First-principles data

## CN₄Si₂ (space group Aea2, orthorhombic), Mo_{C}
DD-RSH-CAM results
closest molybdenum–nitrogen distance, charge state -1: 1.74 Å
distance of the Mo atom from the lattice site, charge -1: 1.22 Å
closest molybdenum–nitrogen distance, charge state -3: 1.76 Å
distance of the Mo atom from the lattice site, charge -3: 1.20 Å
closest molybdenum–nitrogen distance, charge state -4: 1.77 Å
distance of the Mo atom from the lattice site, charge -4: 1.53 Å